Task: estimate the WC result for orthorhombic Fe$_{2}$NiPt in Pmmm, No. 47.
Answer: DOS near E$_{F}$ (about ±0.2 eV) 0.625 states/eV per atom, ⟨v$_{F}$⟩ 4.113 10⁵ m/s, spin polarization near the Fermi level -36.95 % and maximum local spin moment 2.680 Bohr magnetons

Q: What does PBE give for the (100) surface plane of orthorhombic NiPtSi$_{2}$ in Pmn2$_{1}$, No. 31 (3.5 Å thick)?
A: The DOS near E$_{F}$ (about ±0.2 eV) is 0.634 states/eV per atom.

Q: What does PBE give for the (010) surface plane of orthorhombic Mo$_{2}$Ti in Fmmm, No. 69 (6.9 Å thick)?
A: The DOS near E$_{F}$ (about ±0.2 eV) is 1.400 states/eV per atom.

Task: estimate the r2SCAN+rVV10 result for the (110) surface plane of L10 NiPd in P4/mmm, No. 123 (5.6 Å thick).
Answer: DOS near E$_{F}$ (about ±0.2 eV) 1.152 states/eV per atom, spin polarization near the Fermi level -80.85 % and maximum local spin moment 1.051 Bohr magnetons